Simulation summary

| Crystal | Symmetry | System | Theory | Remark | Result |
|---|---|---|---|---|---|
| YSc2InN4 | I-4m2 | +0.75% biaxial strain in the (001) plane | r2SCAN meta-GGA | without LO-TO splitting | highest Γ-point phonon frequency 534 cm⁻¹ |
| CuGaSeTe | P4/mmm | - | r2SCAN meta-GGA | - | atomic volume 20 Å³ per atom |
| ordered AlSb0.5P0.5 | R3m | - | DFT (PBEsol) | - | elastic stiffness constant C33 131.8 GPa; elastic stiffness constant C44 30.63 GPa |
| ordered InP0.8As0.2 | R3m | sheared by +2.25% between the [0001] and [1-100] axes | GFN1-xTB (tight binding) | - | E(ε) − E(0) 0.816 meV atom⁻¹; shear stress component 0.438 GPa |
| ordered AlP0.75As0.25 | Amm2 | - | PBE+D2 | doubtful: it includes the strain energy of another functional's geometry | formation enthalpy -0.6 eV/atom |
| NiCdO4 | Imma | at 6 GPa | PET-OMAD-S (machine-learned potential) | - | atomic volume 13 Å³ per atom |
| ordered Sn0.5Ge0.5O2 | P-3m1 | (0001) in-plane biaxial strain of -1% | rVV10 | - | atomic volume 12 Å³ per atom |
| MoSTe | - | 2D slab, in-plane strain: -2%, biaxial | Stillinger-Weber (force field) | without LO-TO splitting | highest Γ-point phonon frequency 487 cm⁻¹ |